Q: What does TPSS give for the (11-20) surface of PbSnSSe (R3m) (8.4 Å film) (remark: doubtful: it includes the strain energy of another functional's geometry)?
A: The surface energy is 0.2 J/m².

Q: What does PET-MAD-S 1.6 (machine-learned potential) give for the (10-10) surface of hcp Mg (P63/mmc) (5.5 Å film)?
A: The surface energy is 0.7 J/m².
In experiments on Mg (P63/mmc), the mean surface energy is 0.79 J/m².

Task: estimate the DFT (r2SCAN) result for the (11-20) GePbCSn surface (No. 156) (8.1-Å-thick slab) (remark: doubtful: it includes the strain energy of another functional's geometry).
Answer: surface energy 0.5 J/m²

Task: estimate the DFT-PBE result for the (11-20) wurtzite aluminium nitride surface (No. 186) (7.8-Å-thick slab) (remark: doubtful: it includes the strain energy of another functional's geometry).
Answer: surface energy 2.5 J/m²

Task: estimate the PBE+D3(BJ) result for the (110) KAg3Se2 surface (No. 12) (12.7-Å-thick slab) (remark: doubtful: it includes the strain energy of another functional's geometry).
Answer: surface energy 0.6 J/m²

Task: estimate the MEAM (force field) result for the (001) CoFe surface (No. 74) (7.9-Å-thick slab).
Answer: surface energy 2.5 J/m²

Q: What does PBE+D4 give for the (010) In3AsSb2 surface (No. 44) (13.5-Å-thick slab) (remark: doubtful: it includes the strain energy of another functional's geometry)?
A: The surface energy is 0.5 J/m².

Task: estimate the DFT-PBEsol result for the (11-20) CSi2 surface (No. 156) (4.8-Å-thick slab).
Answer: surface energy 1.7 J/m²

Q: What does vdW-DF2 give for the (100) beta-gallia surface (6.0-Å-thick slab) (remark: doubtful: it includes the strain energy of another functional's geometry)?
A: The surface energy is 0.4 J/m².

Q: What does BLYP give for the (001) surface of epsilon-FeSi (P213) (6.7 Å film) (remark: doubtful: it includes the strain energy of another functional's geometry)?
A: The surface energy is 1.6 J/m².

Task: estimate the DFT-PBEsol result for the (001) rock salt indium mononitride surface (11.6-Å-thick slab).
Answer: surface energy 0.9 J/m²

Task: estimate the DFT-PBEsol result for the (11-20) ordered Ta0.5Nb1.5Mo surface (No. 164) (4.6-Å-thick slab).
Answer: surface energy 2.7 J/m²

Task: estimate the DFT-PBE result for the (111) NiCu2 surface (No. 225) (19.0-Å-thick slab).
Answer: surface energy 1.0 J/m²

Q: What does DFT-PBE give for the (11-20) Cd3S2Se surface (No. 156) (4.3-Å-thick slab)?
A: The surface energy is 0.2 J/m².

Q: What does r2SCAN+rVV10 give for the (100) Ga2NAs surface (No. 31) (7.1-Å-thick slab) (remark: doubtful: it includes the strain energy of another functional's geometry)?
A: The surface energy is 0.8 J/m².

Task: estimate the DFT-PBEsol result for the (11-20) surface of TiNbCN (R3m) (6.1 Å film).
Answer: surface energy 3.2 J/m²

Task: estimate the rev-vdW-DF2 result for the (100) surface of Tl2AlInSe4 (I-42m) (4.0 Å film) (remark: doubtful: it includes the strain energy of another functional's geometry).
Answer: surface energy 0.3 J/m²

Q: What does CHGNet 0.3.0+D3(BJ) (machine-learned potential) give for the (010) TiPtSi surface (No. 62) (7.6-Å-thick slab)?
A: The surface energy is 1.6 J/m².

Task: estimate the PBE+D3 result for the (001) surface of high-temperature clinoenstatite (MgSiO3) (C2/c) (9.8 Å film) (remark: doubtful: it includes the strain energy of another functional's geometry).
Answer: surface energy 1.4 J/m²

Q: What does DFT (LDA) give for the (100) KIn4 surface (No. 139) (7.4-Å-thick slab) (remark: doubtful: it includes the strain energy of another functional's geometry)?
A: The surface energy is 0.6 J/m².

Q: What does PET-MAD-S 1.6 (machine-learned potential) give for the (010) surface of Hf2TiN3 (Immm) (4.5 Å film)?
A: The surface energy is 1.5 J/m².

Task: estimate the EAM (force field) result for the (11-20) Au6Cu surface (No. 166) (4.4-Å-thick slab).
Answer: surface energy 1.6 J/m²

Q: What does DFT-PBEsol give for the (11-20) PtSeTe surface (No. 156) (7.8-Å-thick slab)?
A: The surface energy is 1.0 J/m².

Q: What does DFT-PBEsol give for the (010) Ru2PtNi surface (No. 8) (6.6-Å-thick slab)?
A: The surface energy is 2.9 J/m².

Q: What does vdW-DF2 give for the (10-10) TiFeS2 surface (No. 164) (8.7-Å-thick slab) (remark: doubtful: it includes the strain energy of another functional's geometry)?
A: The surface energy is 0.6 J/m².

Q: What does SevenNet-l3i5 (machine-learned potential) give for the (010) surface of SrMgF4 (Cmc21) (14.7 Å film)?
A: The surface energy is 0.4 J/m².

Q: What does DFT-PBEsol give for the (110) SnSi2 surface (No. 139) (7.1-Å-thick slab)?
A: The surface energy is 0.7 J/m².

Task: estimate the DFT-PBE result for the (100) WReCo2P2 surface (No. 31) (7.6-Å-thick slab).
Answer: surface energy 2.4 J/m²

Q: What does MEAM (force field) give for the (001) CoCu3 surface (No. 63) (3.5-Å-thick slab)?
A: The surface energy is 1.5 J/m².

Q: What does DFT-PBEsol give for the (010) nickel diantimonide surface (No. 58) (15.7-Å-thick slab)?
A: The surface energy is 1.0 J/m².

Q: What does EAM (force field) give for the (110) L10 NiFe surface (No. 123) (8.9-Å-thick slab)?
A: The surface energy is 1.7 J/m².

Q: What does SevenNet-l3i5 (machine-learned potential) give for the (11-20) surface of ScZn2Te3H (P-6m2) (9.7 Å film)?
A: The surface energy is -0.1 J/m².